DFT results

## hydroxylated (1̄11) surface of monoclinic HfO₂ with 2.3 terminal and 2.3 bridging OH groups per nm², C atom (in C10H24MoN3; bonded to 3 H and N; one of 2 alike) of the adsorbed product of the step O-H* + Mo(NtBu)2(NMe2)2 → O-Mo(NtBu)2(NMe2)* + HNMe2, coverage 0.76 per nm²
HSE06 ΔSCF on r²SCAN+rVV10 geometries results
remark: not checked against measurements; the product may have lower forms
core-level C 1s binding-energy shift (relative to C bonded to 3 H and N in gaseous Mo(NtBu)2(NMe2)2): -0.74 eV

## additional copper atom in the amorphous Y₂Si₂O₇ matrix, charge +1, mean over cells
DD-PBE0 on r²SCAN geometries results
remark: not checked against measurements; a learned potential made the glass
barrier to diffuse 10 Å from its lowest-energy site: 1.56 eV

## VOBr₂⁺ formation from gas-phase VOBr₃ (e⁻ + VOBr₃ → VOBr₂⁺ + Br + 2e⁻)
B2GP-PLYP-D3(BJ)//ωB97X-D3(BJ) results
remark: not checked against measurements
0 K thermochemical limit for the reaction: 12.18 eV

## clean (100) surface of TiN, bis(cyclopentadienyl)ruthenium adsorbed on a full inhibitor layer of bis(dimethylamino)dimethylsilane (bound by SiMe2(NMe2)2 → SiC4H12N* + C2H6N*; 1.1 per nm²), 1.78 nm² cell, gas at 10 Pa
transition-state theory on optB88-vdW//r²SCAN+rVV10 results
remark: not checked against measurements; its electronic state is in doubt; with estimated vibrations
log10(equilibrium coverage) of the molecularly adsorbed species at 250 °C, as a fraction of sites and with reactions neglected: -6.1

## gas-phase reaction RuHI2 → RuI + HI
PBE0-D3(BJ) results
remark: not checked against measurements; the saddle lies below the separated products
ΔH^‡(298 K), single step: 136.2 kJ/mol
ΔS^‡ for one step at 298 K, 1 bar: 10 J/(mol K)

## AlCl3 adsorbed on bare zinc-blende ZnS(110), coverage 0.82 per nm², intact
ωB97M-V//r²SCAN+rVV10 results
remark: the same calculation in r2SCAN+rVV10 missed its lab check; counts from the monomer, though the vapour can be largely dimers
adsorption energy, defined as E(adsorbate/surface) − E(surface) − E(free adsorbate): -2.03 eV

## rutile SnO₂, silver interstitial
r²SCAN results
Bader charge of the Ag atom in charge state +3: 1.10 e
Bader charge of the Ag atom in charge state +2: 0.86 e
Bader charge of the Ag atom in charge state +1: 0.50 e

## Rh (Fm-3m), free-standing 1.76 nm thick (111) film, 8 atomic layers, with 8 F atoms/nm² adsorbed in an ordered layer on the top face, 300 K, current along [10-1]
RPBE on rescaled r²SCAN geometries results
remark: not checked against measurements
G_ball/W: 35.5 G₀/nm
ballistic conductance per unit cross-sectional area: 1.55 ×10¹⁵ S/m²
ballistic conductance per area normalized to the bulk value: 0.685
conductivity relative to bulk at the same constant relaxation time: 0.475

## InGaZnO₄ quenched into the amorphous state at 3 K ps⁻¹, O atom (bonded to 2 In and 2 Ga; 2.84 Å from the defect) at an O vacancy holding one H (charge -1; as H on metal; the missing O was bonded to 3 In; nearest metals In at 1.9 Å, In at 1.9 Å, In at 2.0 Å, Zn at 2.9 Å and Ga at 3.5 Å)
r²SCAN results
remark: not checked against measurements; a learned potential made the glass; metals trap two of the electrons, and in HSE06 such forms are almost never as stable as charge +1; includes a lasting rearrangement of the glass; without the cell's charged background, about 0.2 eV higher per unit of positive charge; with the core hole its sign may differ
O 1s XPS binding energy shift (initial-state approximation) referenced to the mean of all O sites in the defect-free film: 0.39 eV
change in the atom's initial-state O 1s binding energy on introducing the defect: -0.10 eV

## heavily N-doped diamond (Fd-3m, doping concentration 1.4 × 10²¹ cm⁻³, 0.781% of C lattice sites), periodic array of neutral dopants, at the undoped r2SCAN lattice, site symmetry 3m, no spin-orbit coupling
LAK on r²SCAN geometries results
remark: not checked against measurements
conduction band velocity renormalization v/v_undoped at the nominal Fermi level for one electron per dopant (corrected for Brillouin-zone folding): 0.99
spectral weight of the unfolded conduction band at the level corresponding to one electron per dopant: 79 %
nitrogen admixture in the conduction band at the level reached if each dopant gave one electron: 3.0 %
projection of the pristine host conduction band onto the atom the dopant replaces, at the Fermi energy assuming one electron per dopant: 0.8 %

## H2 adsorbed on Ir(111)
optB88-vdW//rev-vdW-DF2 results
remark: the same calculation in rev-vdW-DF2 missed its lab check
energy of adsorption (negative = exothermic): -0.06 eV

## bare cubic TaN(100), recoil ejection of N from the surface, kick along the outward normal to the N atom, which has 5 N-Ta bonds to the surface and is outermost, 0.77 nm² cell at 0 K
r²SCAN+rVV10 on r²SCAN geometries results
remark: not checked against measurements; r2SCAN probably overstates the slab's magnetism
energy to remove a neutral N atom to infinity without relaxation: 7.56 eV

## H-covered Si(001)-2×1, strained by −1.5% in its plane, neutral As atom on Si's site, 2.29 nm² cell
rev-vdW-DF2//r²SCAN+rVV10 results
remark: r2SCAN+rVV10 missed its lab check
E(top layer) − E(layer 9): 0.41 eV
segregation energy from layer 9 to layer 2, negative if favorable: 0.03 eV
third-layer segregation energy between the dimer rows, referenced to the ninth layer, negative if favourable: 0.15 eV
segregation energy from the ninth to the third atomic layer (under a dimer row), negative if favourable: -0.01 eV
segregation energy from layer 9 to layer 4 (between dimer rows), negative if favorable: 0.08 eV
layer-9-to-layer-4 segregation energy, beneath-dimer-row position, negative values favour segregation: 0.01 eV

## (100) surface of β-ZrF₄, reaction Zr* + 4 F* + 2 THF(g) → Zr vacancy + ZrF4(THF)2(g) at a top Zr atom (originally bonded to 6 F), 1.54 nm² cell
r²SCAN+rVV10 results
remark: not checked against measurements
net reaction energy per atom removed: 1.48 eV

## OsF(g) + e⁻ → Os⁻(g) + F(g)
B2GP-PLYP-D3(BJ)//ωB97X-D3(BJ) results
remark: not checked against measurements; includes a large, rough spin-orbit shift
0 K thermochemical limit for the reaction: 3.43 eV

## polar orthorhombic ZrO₂, potassium substituting for zirconium
DD-RSH-CAM results
remark: this charge state isn't settled
nearest-neighbour K–O distance, charge state -3: 2.30 Å
Δr(K) from the lattice site, q = -3: 0.10 Å

## reaction SiCl₃N(CH₃)₂* → SiCl₂N(CH₃)₂* + Cl* on Ru/Si-terminated CsCl-type RuSi(110)
rev-vdW-DF2 results
remark: not checked against measurements
surface reaction energy ΔE, each adsorbate in its own cell: -0.91 eV

## H-covered Al(111) at a coverage of 29.0 H atoms/nm², starting from the clean surface, reaction H(g) → H(surface), 0.83 nm² cell
rev-vdW-DF2//r²SCAN+rVV10 results
remark: r2SCAN+rVV10 missed its lab check; a rebuilt layer, which a real surface needn't reach
average reaction energy from zero to this coverage: -2.38 eV

## a-In–Ga–Zn–O with cation ratio In:Ga:Zn = 5:1:3, O atom (bonded to 2 In and 2 Zn at 1.98 to 2.17 Å) (the lower in coupling of 2 such), defect-free, quenched sample 1
r²SCAN with semicore states results
remark: such values missed their lab check; a learned potential made the glass
¹⁷O QCC (C_Q): -2.63 MHz

## one Zn atom on free-standing pristine monolayer 1H-WS2, where it lands, in a periodic sheet of 81 atoms
HSE06+rVV10 on r²SCAN+rVV10 geometries results
E_HOMO − E_vac (atom side): -5.95 eV
E_LUMO − E_vac (atom side): -3.83 eV

## rhombohedral Sb₂Te₃, tin substituting for antimony
HSE06 + a hydrogenic model with r²SCAN's band mass results
remark: an unsure finite-size correction; spin-orbit coupling matters here, and is left out; this method missed its lab check
acceptor ionization energy (1-/0): 0.00 eV
(1-/0) charge transition level below the CBM: 0.43 eV

## selenium-substituted ZnO in the wurtzite structure at an anion-site concentration of 8.33%, stress-free, Zn48O44Se4 cell
r²SCAN results
remark: the same calculation in r2SCAN+rVV10 missed its lab check
electronic dielectric constant in the basal plane: 4.62
ε_∞ parallel to c: 4.83

## the gas-phase reaction MoO2F2 + H2 → MoO2HF + HF
CCSD(T)//PBE0-D3(BJ) results
remark: not checked against measurements
reaction enthalpy change, ΔH_rxn (298 K): 105.7 kJ/mol

## pair of neutral Ne and Cr atoms in vacuum, lowest electronic state found, relative to the separate atoms
scalar-relativistic r²SCAN results
remark: not checked against measurements
interatomic potential at 1.5 Å: 5.291 eV
interatomic potential at 1.6 Å: 3.605 eV
interatomic potential at 1.8 Å: 1.600 eV
interatomic potential at 2 Å: 0.766 eV
interatomic potential at 2.2 Å: 0.394 eV
interatomic potential at 2.4 Å: 0.212 eV

## non-crystalline Al₂O₃ with 7.2 surface OH groups per square nanometer, reaction Zr(NMe2)4 → Zr(NMe2)3* + NMe2* (Zr(NMe2)4 = tetrakis(dimethylamido)zirconium), 1.11 nm² cell
r²SCAN+rVV10 results
remark: not checked against measurements; one patch of a glass that a learned potential made; other bonds change too; the slab has a lower form
adsorbed-product state energy with respect to the isolated reactants (with annealing of the surface): -1.42 eV

## 2H-AlN, manganese substituting for aluminum, charge -1, 5 unpaired electrons
r²SCAN results
on-site spring constant k_min of manganese in the most compliant direction: 12.6 eV/Å²
middle eigenvalue of the on-site force-constant matrix of Mn: 13.2 eV/Å²
largest eigenvalue of the on-site force-constant matrix of Mn: 13.2 eV/Å²

## CuBaSb (#194), r2SCAN structure
PBEsol + Boltzmann transport with a constant mean free path results
remark: not checked against measurements; without dispersion, so weakly bound layers or chains may lie too far apart; it has a gap, or nearly one, in some functional, so may be no metal
transverse orbital magnetoresistance Δρ/ρ at Bλ = 100 T nm (averaged over three axes): 1.9 %
transverse orbital magnetoresistance Δρ/ρ at Bλ = 1000 T nm (averaged over three axes): 130 %
longitudinal orbital magnetoresistance Δρ/ρ at Bℓ = 100 T nm, averaged over three axes: 0.075 %
longitudinal orbital magnetoresistance Δρ/ρ at Bℓ = 1000 T nm, averaged over three axes: 1.8 %

## bare Ru(0001), tetrakis(tert-butoxo)hafnium adsorbed on a full inhibitor layer of butanethiol (bound by BuSH → C4H9S* + ½ H2; 5.7 per nm²), less one molecule per cell,, 1.57 nm² cell, gas at 10 Pa
transition-state theory on optB88-vdW//r²SCAN+rVV10 results
remark: not checked against measurements; with estimated vibrations
log10(equilibrium coverage) of the molecularly adsorbed species at 250 °C, as a fraction of sites and with reactions neglected: -6.9

## interstitial H in amorphous In-Ga-Zn oxide (In:Ga:Zn = 1:1:2), mean over sites
HSE06 (relaxed in HSE06) results
remark: a learned potential made the glass; not checked against measurements; the RPA puts such levels lower in energy
E_c − E(+1/-1) (q = -1: hydride only): -0.82 eV

## gaseous HfCpH2, name: (cyclopentadienyl)dihydridohafnium
binary-encounter-Bethe (BEB) theory on Hartree-Fock orbitals with an ωB97M-V threshold results
remark: not checked against measurements; Hartree-Fock's electronic state may differ from DFT's
total electron impact ionisation cross-section at 50 eV: 15.7 Å²
total electron impact ionisation cross-section at 70 eV: 16.3 Å²
total electron impact ionisation cross-section at 100 eV: 15.6 Å²
total electron impact ionisation cross-section at 200 eV: 12.1 Å²
total electron impact ionisation cross-section at 500 eV: 7.02 Å²
total electron impact ionisation cross-section at 1000 eV: 4.24 Å²

## polar orthorhombic (Pca21) ZrO2 with Ca on 3.12% of the cation sites and compensating vacancies on 1.56% of the O sites, (001) film at -1% biaxial strain, one quasi-random Zr31CaO63 cell
r²SCAN results
remark: not checked against measurements
unit-cell parameter a: 5.235 Å
lattice parameter b: 5.025 Å
lattice constant c: 5.149 Å

## low-density non-crystalline SiO₂, one He atom, at one cell's lowest site, centred 3.17 Å from the nearest atom of the undisturbed glass, closest contact He to O 3.17 Å
r²SCAN+rVV10 results
remark: not checked against measurements; the glass is a bond-switching model
gas insertion energy E_ins (w.r.t. the free gas, negative for binding): -0.04 eV
E_sol(with ZPE) − E_sol(without ZPE): 0.01 eV